Calculated properties

orthorhombic Hf₂ZrGa₃Al₆ (Fmmm) | PBEsol | bulk modulus B0: 113 GPa
rhombohedral Lu₂N (R3̄m), using the Sc₂N cell parameters | HSE06 | lowest zone-center optical phonon frequency (negative if imaginary): 122.7 cm⁻¹
ZnLaSn (P4/nmm) | PBEsol | bulk modulus B0: 64 GPa
Y4Ir2AgAuC2 (I4/mmm) | TPSS | N(E) within ~0.2 eV of EF: 0.319 states/eV per atom
trigonal HfNb₂RuN₄ (P3m1) | PBEsol | formation energy from the elements: -0.84 eV per atom
monoclinic SrTa₂S₅O (Cm), +2% uniaxial deformation along [001] | r2SCAN (remark: without LO-TO splitting) | ω_max(Γ): 554 cm⁻¹
tetragonal LiCu₂SbS₄ (I4̄) | optB86b-vdW | mean atomic volume: 20.1 Å3/atom
monoclinic Sr₂Hf₂ZrO₈ (C2/m) | rVV10 | direction-averaged hole mass mh (harmonic mean): 2.403 mₑ
rhombohedral Cd₃Zn₄Se₇ (R3m) | HSE06 | a-axis lattice constant: 4.156 angstrom | length of lattice vector c: 71.86 angstrom | mass density: 5.338 g/cm^3 | mean nearest-neighbour (NN) spacing: 2.515 angstrom | shortest bond length from Cd to its first coordination sphere: 2.611 angstrom | longest Cd–neighbour distance in the first coordination sphere: 2.649 angstrom
monoclinic RaBaSrSe₃ (C2/m) | PBEsol (remark: doubtful: it relaxed to a cell whose proportions differ from the given one's by over 8%) | bulk modulus B0: 40 GPa
trigonal RaCd₂Bi₂ (P3̄m1) | HSE06 | mean atomic volume: 36.1 Å3/atom
RuSbAs (Pmn21) | r2SCAN | electron effective mass: 0.73 mₑ
monoclinic K₂YBiSeS₃ (Pm) | PBEsol | static dielectric constant κ: 19.6
tetragonal GaAl₂N₃ (P4/nmm) | r2SCAN | lowest zone-center optical phonon frequency (negative if imaginary): 152.7 cm⁻¹ | κl,avg (300 K): 22.09 W/(m K) | κL perpendicular to c at room temperature: 25.15 W/(m K) | κL,c(300 K): 15.98 W/(m K) | isotropic average of the lattice thermal conductivity tensor at room temperature in the absence of isotopic disorder: 22.21 W/(m K)
monoclinic Li₂ZnGeS₂Se₂ (C2) | HSE06 (remark: doubtful: it includes the strain energy of another functional's geometry) | formation energy from the elements: -0.93 eV per atom
Pd2In (Fd-3m), on the lattice of Ni2In | N12-SX | calculated E_gap: 0.00 eV
tetragonal NaLi₂GaI₄ (I4/mmm) | PBEsol | formation energy from the elements: -1.12 eV per atom
K2Al2Po3Te (Fmm2) | MS1 | formation energy from the elements: -0.64 eV per atom
rhombohedral CsCu₂BiCl₆ (R3̄) | r2SCAN (remark: doubtful) | direction-averaged hole mass mh (harmonic mean): 3.296 mₑ
tetragonal KBaSeBr (P4/mmm) | r2SCAN | formation energy from the elements: -2.18 eV per atom
tetragonal TiWSi (P4/nmm), using the TiVSi cell parameters | HISS (remark: without LO-TO splitting) | ω_max(Γ): 461 cm⁻¹
orthorhombic Cu₉Sn₂Rh (Immm) | HSE06 | calculated E_gap: 0.00 eV
hexagonal ZrAuZn₄ (P6/mmm) | PBEsol | C33: 199.2 GPa | C44: 35.50 GPa | ν_VRH: 0.316 | polycrystalline longitudinal sound velocity: 4.437 km s⁻¹ | polycrystalline transverse sound velocity: 2.303 km s⁻¹ | θD from the mean sound velocity: 306.9 K
rhombohedral LiScPb₂O₆ (R3), uniaxially strained by +1.6% along [112̄0], zero transverse strain | HSE06 | calculated E_gap: 2.19 eV